PBEsol ΔSCF on r²SCAN+rVV10 geometries gives a surface Hf atom (bonded to 4 O and 2 F, and to N of the adsorbate; 1.1 Å below the adsorbate-free surface's top heavy atom) beside intact adsorbed NF3 on fluorinated m-HfO2(001) with 7.6 bridging F/nm² (coverage 0.95 per nm²) (remark: its lab check passed, but had no case like this; one of several forms of this termination; the surface is metastable, as it has a lower form; at best metastable, as a reacted form is lower; less sure for a transition metal in a compound) a Hf 4f7/2 core-level shift with respect to the substrate line of 0.15 eV.